compound & symmetry & method & bulk modulus K [GPa] \\
\hline
Cd3Mg3S2Te4 & P3m1, #156 & PET-OMat-S (machine-learned potential) & 39 \\
Ru2CoAl & P4/mmm & PET-OMat-S (machine-learned potential) & 217 \\
Mg2Cd2SSe3 & P3m1 & HSE & 52 \\
HfSi3C4 & Amm2, #38 & MACE-MPA-0 (machine-learned potential) & 176 \\
ordered In0.8Ga0.2Sb0.8As0.2 & I-4m2, #119 & GGA-PBEsol & 46 \\
Mo4HfSiN2 & P-6m2, #187 & GGA-PBEsol & 216 \\
Cs2TlBiCl6 & Fm-3m, #225 & r²SCAN & 19 \\
Be2Hg3SSe4 & R3m, #160 & MACE-MPA-0 (machine-learned potential) & 51 \\